Computed values

Task: estimate the r²SCAN result for wurtzite AlN with 8.33% B on the cation sublattice, the B atoms filling neighboring basal planes in turn (no external stress, supercell composition Al44B4N48) (remark: the same calculation in HSE06 missed its lab check).
Answer: theoretical E_gap (counting any defect levels) 4.22 eV

Task: estimate the GGA-PBEsol result for Mg and Zr co-doped wurtzite AlN (8.33% and 8.33% of cation sites, respectively) ((0001) film, +3% epitaxial strain, one Al40Mg4Zr4N48 SQS supercell) (remark: the same calculation in HSE06 missed its lab check).
Answer: theoretical E_gap (counting any defect levels) 2.34 eV

Task: estimate the HSE06 on r²SCAN+rVV10 geometries result for Al/Ta co-substituted Pca2₁ HfO2 (Al on 12.5% of cation sites, Ta on 12.5% of cation sites) (unstressed, one Hf24Al4Ta4O64 SQS, uniform polarization inversion, polar → tetragonal → reversed polar) (remark: the tetragonal structure is no minimum here, so the path may pass by others).
Answer: theoretical E_gap (at the transition state) 5.51 eV

Task: estimate the HSE06 on r²SCAN+rVV10 geometries result for the anatase polymorph of TiO2 (biaxially strained (101) film, ε = -0.5%, space group C2/m) (remark: not checked against measurements).
Answer: theoretical E_gap 3.69 eV